Computed values

compound & space group & case & functional & remark & result & measured \\
\hline
Ca2CrTaO6 & C2/m & neutral Ca vacancy, 40-atom cell & HSE06 & not the ground state & cell spin magnetic moment 10 μ_B; highest spin moment of any atom 2.507 μ_B & - \\
PtSeTe & C2/m, No. 12 & Ga substitutional on Pt (next to 6 Se), 1 out of 12 & optB88-vdW & - & electronic DOS in a window of about ±0.4 eV centered on the Fermi energy 0.288 states/eV per atom & - \\
BeAl$_2$SiN$_4$ & I$\bar{4}$2m, No. 121 & Pb substitutional on Al, 1 out of 16 & LAK & - & cell spin magnetic moment 1 μ_B; highest spin moment of any atom 0.160 μ_B & - \\
TiPd$_2$In & Fm$\bar{3}$m, No. 225 & Pt substitutional on Pd, 1 out of 16 & r²SCAN & - & unit-cell parameter a 6.404 Å; average distance from the dopant site to its 8 nearest neighbors 2.763 Å; per-atom volume change ΔV/V$_0$ 0.112 % & - \\
Al$_3$Ga$_2$NP$_4$ & P1, No. 1 & - & TASK & doubtful & electron effective mass 0.32 m₀ & - \\
Si3C2Ge & P1 & Al substituting for Si (site 1 of 6), 1 in 12 & GGA-PBEsol & - & substitution energy E$_{sub}$ -0.2 eV & - \\
ScPt$_2$Ag & I4/mmm, No. 139 & neutral Ag-on-Pt antisite defect, 32-atom simulation cell, with respect to the elemental phases & OFR2 & doubtful: it includes the strain energy of another functional's geometry & ΔE$_f$ 0.9 eV & - \\
Y$_5$Ge$_3$ & P6$_3$/mcm, No. 193 & Sb substitutional on Ge, 1 out of 12 & HSE06 & - & substitution energy E$_{sub}$ -0.4 eV & - \\
Sc$_2$ZrN$_3$(001) surface & Immm, No. 71 & 14.3 Å slab & GGA-PBEsol & - & γ$_{surf}$ 2.8 J/m^2 & - \\
Si3GeC6 & Cm & - & GFN1-xTB (tight binding) & - & harmonic mean of the directional hole effective masses 0.628 m₀; mixing energy relative to Si$_2$C$_3$ and Ge$_2$C$_3$ in the Cm structure -52.42 meV/atom & - \\
AgGaTe2 & I-42d & - & r²SCAN & - & calculated largest energy gap near the Fermi level 0.743 eV; calculated E$_{gap}$ (HOMO-LUMO) 0.743 eV & band gap = 1.32 eV (chalcopyrite, 298 K, direct) \\
Ti$_3$TaRu$_2$(110) surface & P4/mmm, No. 123 & 4.3 Å slab & GGA-PBEsol & - & γ$_{surf}$ 2.5 J/m^2 & - \\
Ca$_4$Au$_5$Si$_3$ & Cm, No. 8 & neutral Si-site vacancy (site 1 of 3), simulation box of 36 atoms & HSE06 & - & electronic DOS in a window of about ±0.4 eV centered on the Fermi energy 0.281 states/eV per atom & - \\
Co$_{11}$Cu$_3$ & P$\bar{6}$m2, No. 187 & Au substitutional on Co (site 1 of 6), doped with 3.03% gold & r²SCAN & - & electronic DOS in a window of about ±0.4 eV centered on the Fermi energy 0.699 states/eV per atom; spin polarization near the Fermi level -61.91 %; cell spin magnetic moment 55.49 μ_B; highest spin moment of any atom 1.885 μ_B & - \\
Ti6TaAlC4 & P-6m2 & - & OFR2 & - & electronic DOS in a window of about ±0.4 eV centered on the Fermi energy 0.473 states/eV per atom & - \\
Ir$_3$Co & P$\bar{6}$m2, No. 187 & Ru substitutional on Co, 1 out of 9 & r²SCAN & - & substitution energy E$_{sub}$ 0.2 eV & - \\